Computed values

| formula | symmetry | system | method | remark | result |
|---|---|---|---|---|---|
| a single O adatom on Ru(0001) | - | - | r2SCAN+rVV10 | this method missed its lab check on barriers | hopping diffusion barrier in the easiest direction 0.770 eV |
| hexagonal titanium | P6_3/mmc | Ti vacancy at the pure-edge prismatic dislocation with an ⟨a⟩ Burgers vector, b = 1/3⟨11-20⟩, ξ ∥ [0001], gliding on (1-100), periodic images of the defect 9.2 Å apart along the line | RPBE on PBEsol geometries | the same calculation in r2SCAN missed its lab check in other metals | binding energy to the dislocation (positive if they attract) 1.69 eV |
| α-silicon nitride | - | interstitial carbon atom (C(i)), best-case growth conditions for incorporation, μ_C = 0 eV with the elemental standard state as zero | r2SCAN with HSE06 band edges | a lower state may be missing; an unsure finite-size correction; not checked against measurements | formation energy with Fermi level at valence band top (charge +4) 2.64 eV; formation energy with Fermi level at valence band top (charge +3) 2.85 eV |
| magnesium and silicon co-doped GaN, rocksalt phase, at 25% and 25% of the cation sites, respectively | - | unstressed, disorder represented by a single Ga24Mg12Si12N48 quasirandom cell | r2SCAN+rVV10 | not checked against measurements | lattice constant a 4.166 Å |
| an isolated pair of neutral S atoms | - | lowest electronic state found, classical scattering by the repulsive part of the potential, by centre-of-mass energy | scalar-relativistic r2SCAN | not checked against measurements | momentum-transfer cross section (at 100 eV) 3.18 Å²; momentum-transfer cross section (at 300 eV) 1.76 Å²; momentum-transfer cross section (at 1000 eV) 0.773 Å²; momentum-transfer cross section (at 3000 eV) 0.327 Å² |
| gas-phase dissociation BH2(OtBu)⁺ → BH(OtBu)⁺ + H | - | - | ωB97M-V//ωB97X-D3(BJ) | not checked against measurements | dissociation energy at 0 K 0.33 eV |
| amorphous indium-gallium oxide (1:5 In:Ga) | - | In atom (bonded to 6 O at 2.05 to 2.54 Å), melt-quench model no. 2, without defects | LAK on r2SCAN geometries | such values missed their lab check, which had only other elements; a learned potential made the glass | quadrupole coupling C_Q of ¹¹⁵In -249 MHz |
| amorphous indium-zinc oxide (1:3 In:Zn) | - | O atom (bonded to 2 In and 2 Zn; to 3 In and 2 Zn without the defect; 3.99 Å from the defect) at an O vacancy (charge +2; the missing O was bonded to 1 In and 3 Zn; nearest metals Zn at 2.1 Å, In at 2.2 Å, Zn at 2.3 Å, Zn at 2.4 Å and In at 3.4 Å) | r²SCAN | not checked against measurements; a learned potential made the glass; includes a lasting rearrangement of the glass; without the cell's charged background, about 0.2 eV higher per unit of positive charge; with the core hole its sign may differ | initial-state O 1s binding-energy shift (relative to its element's mean in the defect-free film) -0.12 eV; initial-state O 1s binding-energy shift (relative to the same atom without the defect) -0.27 eV |